Zn3S2Se in Cmc21, (110) surface, 11.3 Å film; vdW-DF2 (remark: doubtful: it includes the strain energy of another functional's geometry); surface formation energy 0.41 J m-2
tetragonal rubidium potassium osmium oxide RbK2OsO4(1 0 0) in I-4m2, film 9.5 angstroms in thickness; WC (remark: doubtful: it includes the strain energy of another functional's geometry); surface formation energy 0.52 J m-2
Ag2CuIn4 in C2/m, (110) surface, 4.1 Å film; r2SCAN; surface formation energy 0.76 J m-2
Au2Ag7 in P-62m, (10-10) surface, 20.6 Å film; PBEsol; surface formation energy 1.03 J m-2
monoclinic scandium copper selenide ScCuSe2(0 0 1) in C2/m, film 11.7 angstroms in thickness; r2SCAN; surface formation energy 0.27 J m-2
tetragonal Ba-Mg-La compound Ba3Mg4La(1 1 0) in P4/mmm, film 5.9 angstroms in thickness; PBEsol; surface formation energy 0.54 J m-2
tetragonal manganese phosphide Mn3P(1 0 0) in I-4, film 8.8 angstroms in thickness; PBEsol (remark: doubtful); surface formation energy 2.63 J m-2
AgSnCl3 in R-3, (10-10) surface, 4.1 Å film; PET-MAD-S 1.6 (machine-learned potential); surface formation energy 0.08 J m-2
tetragonal Fe-Co-Pd compound Fe4Co3Pd(1 1 0) in I4_1/amd, film 10.2 angstroms in thickness; TM (remark: doubtful: it includes the strain energy of another functional's geometry); surface formation energy 2.57 J m-2
hexagonal hafnium molybdenum nitride Hf5MoN6(10-10) in P-62m, film 4.6 angstroms in thickness; rev-vdW-DF2 (remark: doubtful: it includes the strain energy of another functional's geometry); surface formation energy 2.87 J m-2
trigonal Co-Pd compound Co5Pd3(11-20) in P3m1, film 6.5 angstroms in thickness; LDA (remark: doubtful: it includes the strain energy of another functional's geometry); surface formation energy 2.66 J m-2
monoclinic Sc6SiTe5(0 1 0) in C2/m, film 18.3 angstroms in thickness; optPBE-vdW (remark: doubtful: it includes the strain energy of another functional's geometry); surface formation energy 0.69 J m-2
hexagonal calcium gold arsenide CaAuAs(11-20) in P-6m2, film 10.8 angstroms in thickness; r²SCAN+rVV10+SOC (remark: doubtful: it includes the strain energy of another functional's geometry); surface formation energy 1.04 J m-2
tetragonal Ti-Ir-Pd compound Ti3Ir2Pd(1 0 1) in P4/mmm, film 11.1 angstroms in thickness; HSE06 (remark: doubtful: it includes the strain energy of another functional's geometry); surface formation energy 2.28 J m-2
monoclinic KMnCl3 (potassium manganese chloride) in P2_1/m, (0 1 0) face, film 7.8 angstroms in thickness; HSE06 (remark: not the ground state); surface formation energy 0.11 J m-2
tetragonal Ru-Rh-Pt compound RuRh2Pt(1 0 0) in I4/mmm, film 9.5 angstroms in thickness; OFR2 (remark: doubtful: it includes the strain energy of another functional's geometry); surface formation energy 2.77 J m-2